- TiBr4* → TiBr3* + Br* on Si-terminated C54-TiSi2(111) with 10.3 Cl/nm² preadsorbed, A = 1.36 nm²: RPBE//rev-vdW-DF2 (remark: the surface itself rearranges; the layer rearranges into a lower form than its reference; it may split as it lands; the layer has a lower arrangement that the search missed; the saddle has no imaginary mode on a rigid slab; counts from the reactant's rearranged layer; the top may be too high, as its layer is in a higher form than the reactant's; may include a further rebuilding of the surface; the reactant is unbound in this method, so this means little) activation energy (Ea) relative to the adsorbed reactant state 1.85 eV
- SiH* on Mo(110): optB88-vdW//rev-vdW-DF2 (remark: the same calculation in rev-vdW-DF2 missed its lab check) ΔE_form (ref. SiH4(g) and H2(g)) -1.39 eV
- amorphous In-Zn oxide (In:Zn = 1:1), O atom (bonded to 2 In and 1 Zn; 2.67 Å from the defect) at an O vacancy (charge +2; the missing O was bonded to 2 In and 1 Zn; nearest metals In at 2.0 Å, In at 2.1 Å, Zn at 2.8 Å, Zn at 3.3 Å and Zn at 3.5 Å): r2SCAN (remark: not checked against measurements; a learned potential made the glass; without the cell's charged background, about 0.2 eV higher per unit of positive charge; with the core hole its sign may differ) initial-state ΔBE(O 1s) vs. the O mean in the defect-free film -0.17 eV, initial-state chemical shift of the O 1s XPS binding energy from the same atom's defect-free value 0.23 eV
- self-adatom on Ru(0001) precovered with 23.6 B atoms nm⁻², A = 1.02 nm²: rev-vdW-DF2 (remark: this method missed its lab check on clean surfaces; the layer has a lower arrangement that the search missed; the search may have missed a lower arrangement of the layer) formation energy relative to the Ru bulk phase -0.27 eV, ΔE_ads relative to the clean surface (positive = weaker adsorption) -1.61 eV
- amorphous InGaZnO4 of low density (5.53 g/cm³), O atom (bonded to 2 In and 2 Zn at 1.95 to 2.28 Å), defect-free, quenched sample 8: r2SCAN (remark: such values missed their lab check; a learned potential made the glass) oxygen-17 quadrupolar coupling C_Q 2.93 MHz, electric-field-gradient (EFG) asymmetry η 0.54
- α-cristobalite SiO2(101) with 4.9 Q3 silanols (single Si-OH) per nm², reaction O-BCl2* + H2O + H2O → O-BCl(OH)* + HCl + H2O (co-reactant's ligand exchange; following O-H* + BCl3 → O-BCl2* + HCl; the grafted B is bonded to one O of the surface), surface supercell of 1.63 nm²: rev-vdW-DF2//r2SCAN+rVV10 (remark: not checked against measurements) coadsorption energy of the two molecules prior to reaction (negative when bound) -1.57 eV, E(separated products) − E(separated reactants) -0.47 eV, reaction energy ΔE, separated reactants → separated products, at the most favorable site found -0.61 eV, E_rxn with the gaseous product still adsorbed, relative to the separated reactants -1.42 eV, energy required to desorb both gaseous products 0.96 eV
- Σ75 (7-51)[11-2] symmetric tilt grain boundary in fcc Ag: r2SCAN (remark: not checked against measurements; a lower structure may exist) ideal fracture energy referenced to plain, relaxed crystal surfaces 1.80 J m-2
- fluorinated (-111)-oriented slab of monoclinic ZrO2 with 18.0 × 10¹⁴ fluorine atoms per cm², reaction Zr* + F* + Hacac(g) → Zr(acac)* + HF(g) at a top Zr atom (originally bonded to already come out onto the surface, 6.4 Å from its site, and has 6 F), reconstructed surface, 1.33 nm² cell: HSE06-D3(BJ)//r2SCAN+rVV10 (remark: not checked against measurements; includes a rearrangement of the surface; the surface has many rebuilt forms, and lower ones may exist; the surface is metastable, as it has a lower form) reaction energy ΔE for taking up the ligand -1.02 eV